HSE06+D3 gives H2AlCl5 (P1) a ρ_calc of 1.672 g/cm3, a mean nearest-neighbour distance of 1.682 angstrom, an a of 5.303 angstrom, a b of 6.608 angstrom, a c of 6.740 angstrom and an average Cl-site bond length (first coordination sphere) of 1.875 angstrom.

PBEsol+SOC predicts that MnFe2Al3 (P4/mmm) (at 12 GPa) has a calculated band gap of 0.00 eV.

LDA gives HfSn2PtS8 (C2/m) a harmonic mean of the directional hole effective masses of 0.895 m0.

BEEF-vdW gives Hf4CuC2S (P-6m2) a mean atomic volume of 15.4 Å3/atom.